Computed values

At the GW (G0W0 from PBE) level, Sn₂PbBaO₆ (P4/mmm) (uniaxial strain ε = +1% along [001]) shows a theoretical direct gap E_g,dir of 3.062 eV.
At the PBE level, InGaAlN3 (P3m1) shows a lowest Γ-point phonon frequency excluding acoustic modes (imaginary reported as negative) of 88.05 cm-1.
According to r²SCAN, ordered HgSe₀.₂₅Te₀.₇₅ (P4̄3m) (uniaxial strain ε = -3.6% along [111]) has a mean atomic volume of 33 A^3/atom.
At the HSE06@PBE level, Mg2GeSiN4 (Pc) shows a theoretical E_gap of 4.8 eV.